{"compound": "PbSn (001)", "space_group": "Pmma, No. 51", "system": "13.4 Å film", "method": "DFT (PBEsol)", "surface energy [J m⁻²]": 0.7}
{"compound": "eta2-AlCu", "space_group": "C2/m", "system": "(100) surface, 15.9 Å film", "method": "DFT (r2SCAN)", "surface energy [J m⁻²]": 1.7}
{"compound": "Si2CGe (11-20)", "space_group": "R3m, No. 160", "system": "7.1 Å film", "method": "PET-OMat-S (machine-learned potential)", "surface energy [J m⁻²]": 1.1}
{"compound": "CoNiAl2 (100)", "space_group": "P21, No. 4", "system": "9.1 Å film", "method": "EAM (force field)", "surface energy [J m⁻²]": 2.5}
{"compound": "WGeSi (110)", "space_group": "I4mm, No. 107", "system": "7.0 Å film", "method": "DFT (r2SCAN)", "remark": "doubtful: it includes the strain energy of another functional's geometry", "surface energy [J m⁻²]": 2.1}
{"compound": "LaAu2 (10-11)", "space_group": "P6/mmm, No. 191", "system": "10.8 Å film", "method": "PET-OMAD-S (machine-learned potential)", "surface energy [J m⁻²]": 0.7}
{"compound": "face-centered cubic cobalt (110)", "system": "5.0 Å film", "observed": "Co (Fm-3m): mean surface energy 2.282 J/m² (high temperature, near melting point)", "method": "DFT (PBE)", "surface energy [J m⁻²]": 2.4}
{"compound": "tetragonal cesium superoxide (100)", "system": "6.7 Å film", "method": "PBE+D3", "surface energy [J m⁻²]": 0.3}
{"compound": "Li2AgSb", "space_group": "Cmcm", "system": "(100) surface, 12.1 Å film", "method": "revPBE+D3(BJ)", "remark": "doubtful: it includes the strain energy of another functional's geometry", "surface energy [J m⁻²]": 0.8}
{"compound": "rutile SnO2", "space_group": "P42/mnm", "system": "(100) surface, 4.8 Å film", "method": "PW91", "surface energy [J m⁻²]": 1.1}
{"compound": "Nb2AlC MAX phase (11-20)", "system": "7.7 Å film", "method": "PET-OMAD-S (machine-learned potential)", "surface energy [J m⁻²]": 2.7}
{"compound": "CuPt-ordered InAlP2 (11-20)", "system": "8.0 Å film", "method": "DFT (PBEsol)", "surface energy [J m⁻²]": 0.8}
{"compound": "rock salt hafnium monocarbide (001)", "space_group": "Fm-3m, No. 225", "system": "13.8 Å film", "observed": "HfC (phase not stated): mean surface energy 2.13 J/m² (1723 K, multiphase equilibrium)", "method": "DFT (PBE)", "remark": "doubtful: it includes the strain energy of another functional's geometry", "surface energy [J m⁻²]": 1.7}
{"compound": "zinc blende gallium(III) phosphide (110)", "space_group": "F-43m, No. 216", "system": "7.7 Å film", "observed": "surface energy 1.9 J/m² (zinc-blende, (110) face)", "method": "PET-OMat-S+D3(BJ) (machine-learned potential)", "surface energy [J m⁻²]": 1.0}
{"compound": "TiCo2Hg (110)", "space_group": "Fm-3m, No. 225", "system": "6.4 Å film", "method": "DFT (PBE)", "surface energy [J m⁻²]": 1.6}
{"compound": "nickel monoaluminide (11-20)", "space_group": "R-3m, No. 166", "system": "9.5 Å film", "method": "DFT (PBEsol)", "surface energy [J m⁻²]": 1.9}